Calculations on CH3CH2OH* dissociation to CH3CH2O* + H* on N(CH3)2/Mo(110) with 4.5 N(CH3)2 species/nm² (1.12 nm² cell) with harmonic transition-state theory on RPBE//rev-vdW-DF2 (remark: the layer rearranges into a higher form than its reference, and a lower one may exist; any barrier to entering the layer is left out) yield a log₁₀ of the reaction probability per gas-surface collision at 300 °C, without blocking by the layer of -13.0.
With r²SCAN+rVV10, we obtain for adsorbed HBr on Cu(100) with a c(2×2) Cl overlayer at 0.5 ML coverage in four-fold hollow sites (coverage 0.99 per nm², intact) an energy cost of deforming the surface to its adsorbed geometry of 0.00 eV, an adsorbate deformation energy of 0.00 eV, an interaction energy between the distorted adsorbate and distorted surface of -0.18 eV, a ΔEc,nl on adsorption (nonlocal dispersion term) of -0.11 eV, an adsorption-induced change in zero-point energy of 0.02 eV and a highest adsorbate harmonic frequency of 2560 cm⁻¹.